## monoclinic CsNH2SO3 (P21/c)
r2SCAN results
average second-order on-site IFC of Cs atoms: 32 N/m
average second-order on-site IFC of N atoms: 695 N/m
average second-order on-site IFC of H atoms: 259 N/m
average second-order on-site IFC of S atoms: 1219 N/m
average second-order on-site IFC of O atoms: 363 N/m

## pyrochlore Er2Ti2O7
r2SCAN results
average second-order on-site IFC of Er atoms: 194 N/m
average second-order on-site IFC of Ti atoms: 292 N/m
average second-order on-site IFC of O atoms: 202 N/m

## WGe2 (Pnma)
r2SCAN results
average second-order on-site IFC of W atoms: 302 N/m
average second-order on-site IFC of Ge atoms: 189 N/m

## trigonal YAgP2S6 (P-31c)
r2SCAN+rVV10 results
average second-order on-site IFC of Ag atoms: 15 N/m
average second-order on-site IFC of Y atoms: 142 N/m
average second-order on-site IFC of P atoms: 373 N/m
average second-order on-site IFC of S atoms: 150 N/m

## orthorhombic Cu2O3 (Cmmm)
r2SCAN results
average second-order on-site IFC of Cu atoms: 322 N/m
average second-order on-site IFC of O atoms: 205 N/m

## rhombohedral CoTiF6 (R-3)
r2SCAN+U results
average second-order on-site IFC of Co atoms: 200 N/m
average second-order on-site IFC of Ti atoms: 487 N/m
average second-order on-site IFC of F atoms: 134 N/m

## orthorhombic Cu(IO3)(OH) (Pnma)
r2SCAN+rVV10 results
average second-order on-site IFC of Cu atoms: 226 N/m
average second-order on-site IFC of H atoms: 244 N/m
average second-order on-site IFC of I atoms: 558 N/m
average second-order on-site IFC of O atoms: 256 N/m

## orthorhombic EuHfS3 (Pnma)
r2SCAN results
average second-order on-site IFC of Eu atoms: 75 N/m
average second-order on-site IFC of Hf atoms: 161 N/m
average second-order on-site IFC of S atoms: 114 N/m

## tetragonal Cu2MgSiTe4 (I-42m)
r2SCAN+rVV10 results
average second-order on-site IFC of Cu atoms: 69 N/m
average second-order on-site IFC of Mg atoms: 78 N/m
average second-order on-site IFC of Si atoms: 174 N/m
average second-order on-site IFC of Te atoms: 128 N/m

## trigonal Rb2TcF6 (P-3m1)
r2SCAN results
average second-order on-site IFC of Rb atoms: 36 N/m
average second-order on-site IFC of Tc atoms: 669 N/m
average second-order on-site IFC of F atoms: 126 N/m

## orthorhombic Er3O2F5 (Pnma)
r2SCAN results
average second-order on-site IFC of Er atoms: 282 N/m
average second-order on-site IFC of O atoms: 217 N/m
average second-order on-site IFC of F atoms: 109 N/m

## orthorhombic Y2SeS2 (Immm)
r2SCAN+rVV10 results
average second-order on-site IFC of Y atoms: 138 N/m
average second-order on-site IFC of Se atoms: 91 N/m
average second-order on-site IFC of S atoms: 116 N/m

## cubic Cu2O (Pn-3m)
r2SCAN results
average second-order on-site IFC of Cu atoms: 160 N/m
average second-order on-site IFC of O atoms: 285 N/m

## tetragonal NaMgAs (P4/nmm)
r2SCAN results
average second-order on-site IFC of Na atoms: 23 N/m
average second-order on-site IFC of Mg atoms: 95 N/m
average second-order on-site IFC of As atoms: 96 N/m

## Ba2RuH6 (Fm-3m)
r2SCAN results
average second-order on-site IFC of Ba atoms: 76 N/m
average second-order on-site IFC of Ru atoms: 390 N/m
average second-order on-site IFC of H atoms: 70 N/m

## tetragonal HfCuSi2 (P4/nmm)
r2SCAN results
average second-order on-site IFC of Hf atoms: 200 N/m
average second-order on-site IFC of Cu atoms: 130 N/m
average second-order on-site IFC of Si atoms: 149 N/m

## monoclinic CoInTiS3 (P21/m)
r2SCAN+rVV10 results
average second-order on-site IFC of Co atoms: 138 N/m
average second-order on-site IFC of In atoms: 26 N/m
average second-order on-site IFC of Ti atoms: 173 N/m
average second-order on-site IFC of S atoms: 131 N/m

## yuanjiangite (AuSn)
r2SCAN results
average second-order on-site IFC of Au atoms: 86 N/m
average second-order on-site IFC of Sn atoms: 76 N/m

## Tl2CN2 (P-1)
r2SCAN+rVV10 results
average second-order on-site IFC of Tl atoms: 55 N/m
average second-order on-site IFC of C atoms: 800 N/m
average second-order on-site IFC of N atoms: 437 N/m

## tetragonal CuIn3P2Te2 (P-4m2)
r2SCAN+rVV10 results
average second-order on-site IFC of Cu atoms: 74 N/m
average second-order on-site IFC of In atoms: 131 N/m
average second-order on-site IFC of P atoms: 155 N/m
average second-order on-site IFC of Te atoms: 132 N/m

## MnPt3O6 (Cmmm)
r2SCAN+U results
average second-order on-site IFC of Mn atoms: 102 N/m
average second-order on-site IFC of Pt atoms: 577 N/m
average second-order on-site IFC of O atoms: 275 N/m

## tetragonal Ag2SiP2 (I-42d)
r2SCAN results
average second-order on-site IFC of Ag atoms: 53 N/m
average second-order on-site IFC of Si atoms: 235 N/m
average second-order on-site IFC of P atoms: 189 N/m

## tetragonal Mg2SnSiP4 (I-4)
r2SCAN results
average second-order on-site IFC of Mg atoms: 101 N/m
average second-order on-site IFC of Sn atoms: 189 N/m
average second-order on-site IFC of Si atoms: 235 N/m
average second-order on-site IFC of P atoms: 171 N/m

## alpha-VTeO4
r2SCAN+U+rVV10 results
average second-order on-site IFC of V atoms: 539 N/m
average second-order on-site IFC of Te atoms: 407 N/m
average second-order on-site IFC of O atoms: 243 N/m

## Sr2CoInO5 (Cmc21)
r2SCAN+U results
average second-order on-site IFC of Sr atoms: 131 N/m
average second-order on-site IFC of Co atoms: 255 N/m
average second-order on-site IFC of In atoms: 239 N/m
average second-order on-site IFC of O atoms: 149 N/m

## orthorhombic Pr4O4Se3 (Amm2)
r2SCAN results
average second-order on-site IFC of Pr atoms: 195 N/m
average second-order on-site IFC of O atoms: 152 N/m
average second-order on-site IFC of Se atoms: 85 N/m

## monoclinic Co(SO4)2 (C2/m)
r2SCAN+U+rVV10 results
average second-order on-site IFC of Co atoms: 519 N/m
average second-order on-site IFC of S atoms: 1057 N/m
average second-order on-site IFC of O atoms: 354 N/m

## trigonal Cs2PtTeO6 (P-3m1)
r2SCAN results
average second-order on-site IFC of Cs atoms: 27 N/m
average second-order on-site IFC of Pt atoms: 713 N/m
average second-order on-site IFC of Te atoms: 680 N/m
average second-order on-site IFC of O atoms: 218 N/m

## Na3Li3Sc2F12 garnet
r2SCAN results
average second-order on-site IFC of Na atoms: 41 N/m
average second-order on-site IFC of Li atoms: 91 N/m
average second-order on-site IFC of Sc atoms: 344 N/m
average second-order on-site IFC of F atoms: 105 N/m

## monoclinic LaCuMnSe3 (P21/m)
r2SCAN results
average second-order on-site IFC of La atoms: 102 N/m
average second-order on-site IFC of Cu atoms: 61 N/m
average second-order on-site IFC of Mn atoms: 50 N/m
average second-order on-site IFC of Se atoms: 91 N/m

## monoclinic AgScF4 (P21/c)
r2SCAN results
average second-order on-site IFC of Ag atoms: 60 N/m
average second-order on-site IFC of Sc atoms: 303 N/m
average second-order on-site IFC of F atoms: 102 N/m

## rhombohedral InSbTe2 (R3m)
r2SCAN+rVV10 results
average second-order on-site IFC of In atoms: 26 N/m
average second-order on-site IFC of Sb atoms: 59 N/m
average second-order on-site IFC of Te atoms: 53 N/m